DFT results

Compound	Space group	System	Functional	Remark	Result
orthorhombic NbW	Cmmm	-	GGA-PBE	-	near-Fermi-level density of states (DOS, window half-width ≈ 0.2 eV) 0.663 states/eV per atom; Fermi-surface average of v$_{F}$ 7.106 10⁵ m/s; Hill-averaged shear modulus G$_{H}$ 79.01 GPa; modulus of elasticity (Hill average) 213.2 GPa; isotropic Poisson ratio (VRH) 0.349; aggregate compressional wave velocity V$_{P}$ 5.004 km/s
TiIrPd2Si4	Pm	-1% biaxial strain in the (001) plane	LDA	-	near-Fermi-level density of states (DOS, window half-width ≈ 0.2 eV) 0.289 states/eV per atom
Ni2GeSi	Pmn21	+1.5% uniaxial strain along [001], other dimensions held	GGA-PBEsol	-	near-Fermi-level density of states (DOS, window half-width ≈ 0.2 eV) 0.305 states/eV per atom; strain energy per atom 1.786 meV per atom; uniaxial stress σ (positive in tension) 2.987 GPa
cubic InN	Fm$\bar{3}$m	on the lattice of YN	WC	doubtful	near-Fermi-level density of states (DOS, window half-width ≈ 0.2 eV) 0.102 states/eV per atom
C15 V$_{2}$Zr	Fd$\bar{3}$m	-	r²SCAN	-	near-Fermi-level density of states (DOS, window half-width ≈ 0.2 eV) 2.067 states/eV per atom
trigonal Pt$_{3}$Se$_{5}$Te	P3m1	-	TPSS	-	near-Fermi-level density of states (DOS, window half-width ≈ 0.2 eV) 0.315 states/eV per atom
cubic CoGa	Pm$\bar{3}$m	on the lattice of CoFe	optB86b-vdW	-	near-Fermi-level density of states (DOS, window half-width ≈ 0.2 eV) 0.503 states/eV per atom; Fermi-surface average of v$_{F}$ 3.001 10⁵ m/s; largest local spin magnetic moment μ$_{spin}$ 0.000 μB
orthorhombic CrMoN$_{2}$	Pmm2	-1.5% biaxial strain in the (001) plane	vdW-DF-cx	-	near-Fermi-level density of states (DOS, window half-width ≈ 0.2 eV) 0.599 states/eV per atom; Fermi-surface average of v$_{F}$ 3.628 10⁵ m/s; strain energy per atom 10.88 meV per atom; average of the two in-plane principal stresses (tension taken as positive) -13.14 GPa